Simulation summary

HSE06+D3 gives monoclinic SnHfO4 (P2/c) a V/N of 11.8 Å3/atom.
r²SCAN+rVV10 gives trigonal Pt2TlSe3 (P-3m1) a magnetization M of 0.00 μ_B/atom.
r2SCAN gives hexagonal AlPtMn (P-62m) a density of 10.07 g/cm³, an energy above the convex hull of competing phases of 134 meV per atom, a cohesive energy (E_coh) of 4.86 eV per atom and a Fermi-level density of states of 0.31 per eV per atom.
r2SCAN predicts that monoclinic SnGaInO5 (P2/m) has a r2SCAN Boltzmann-transport lattice thermal conductivity κ_l along the best-conducting direction at room temperature of 24.30 W/(m K).
HSE06 gives Mg3HgTe4 (P-43m) a V/N of 34.1 Å3/atom.
r²SCAN+U predicts that Mg14ZnVO16 (P4/mmm) has a shear modulus G of 129 GPa and a Young modulus of 309 GPa.
strained cells' stresses (r²SCAN+rVV10) gives orthorhombic Ag2SiTe2Se (Cmc2_1) (temperature: 300, bands: hse06, carriers: holes, doping: 19) a longitudinal modulus used as AMSET input of 67 GPa.
r2SCAN gives orthorhombic CoCu2YBa2O7 (Ima2) (wavelength: 633, thickness: 10) a plasma energy (minimum over polarisation directions) of 0.11 eV, a ratio of the second-largest to the largest principal plasma energy of 0.98, a R at 633 nm of 17 %, a quasi-static Q_LSPR (−ε_1/ε_2) at 633 nm of 0.00, a CIE 1976 lightness (L*) of 46 and an a* (redness/greenness) of 4.